First-principles data

r2SCAN on HSE06 geometries predicts that Mn on Ga's site next to a vacancy of N in wurtzite GaN (space group P63mc) (charge +3, spin 2, about Cs symmetry, nucleus: Ga with 4 N at 1.93 to 1.99 Å, 3.12 Å from the atom with the most spin, mean of 2 alike) has a quadrupole coupling eQVzz/h of ⁶⁹Ga of 13.6 MHz and a net spin on the atom (in its Voronoi cell) of 0.011 electrons.